{"formula": "cubic Ru3 Ta1", "sg": "Pm3̄m", "case": "(1 1 1)-oriented surface, thickness t = 8.9 Å", "xc": "PBE", "density of electronic states g(E) within roughly 0.2 eV on either side of the Fermi level [states/eV per atom]": 1.032}
{"formula": "δ-tungsten mononitride", "xc": "r2SCAN+rVV10", "density of electronic states g(E) within roughly 0.2 eV on either side of the Fermi level [states/eV per atom]": 0.497, "average Fermi velocity [10⁵ m/s]": 7.249}
{"formula": "tetragonal CZTS", "sg": "I4̄", "case": "In(Sn), 1 of 4 replaced", "xc": "PET-MAD-S 1.6 (machine-learned potential)", "ΔE_sub [eV]": -0.66}
{"formula": "CoNiGe2", "sg": "Pmn21", "case": "(010) surface, 16.0 Å film", "xc": "LDA", "remark": "doubtful: it includes the strain energy of another functional's geometry", "surface energy σ [J/m^2]": 2.65}